First-principles data

compound; space group; case; functional; result
antiperovskite Sc₃InN; Pm3̄m, No. 221; -3.6% uniaxial strain along [110]; PET-OMat-S (machine-learned potential); lowest optical phonon at the zone centre (negative if imaginary) 141.8 cm⁻¹
TiAu2Ga; P63/mmc; on the lattice of TiPt2Ga; HSE06 hybrid DFT; density of states within about 0.2 eV of the Fermi level 0.505 states/eV per atom